Simulation summary

Ti3Pt4Sb4 (I-42m) by r2SCAN meta-GGA => compression modulus 134 GPa
Zr$_4$Co$_4$Ge$_7$ (I4/mmm, #139) by r2SCAN meta-GGA => compression modulus 152 GPa
Zr$_3$ZnO (Cmcm, #63) by r2SCAN meta-GGA => compression modulus 143 GPa
AgFeGe$_2$O$_6$ (C2/c, #15) by r²SCAN+U => compression modulus 113 GPa
La$_3$IrPt$_2$Ga$_3$ (P$\bar{6}$2m, #189) by r2SCAN meta-GGA => compression modulus 97 GPa
Hf$_5$In$_3$ (P4/mmm, #123) by r2SCAN meta-GGA => compression modulus 101 GPa
BaPdPtGa$_2$ (P4/nmm, #129) by r2SCAN meta-GGA => compression modulus 86 GPa
YOsB$_2$ (Pnma, #62) by r2SCAN meta-GGA => compression modulus 215 GPa
Sc2PtAl8 (P4/mmm) by r2SCAN meta-GGA => compression modulus 103 GPa
Ti3PdN (I4/mcm) by r2SCAN meta-GGA => compression modulus 195 GPa
Ba2InSe4 (P21/m) by r²SCAN+rVV10 => compression modulus 36 GPa
Zr(Se$_2$O$_5$)(SeO$_4$) (Cc, #9) by r2SCAN meta-GGA => compression modulus 39 GPa